When LiBeP (P4/nmm) (element: P) is calculated with an NMR calculation (GIPAW in r2SCAN-L, calibrated on measured shifts), the ³¹P chemical shift is -449 ppm.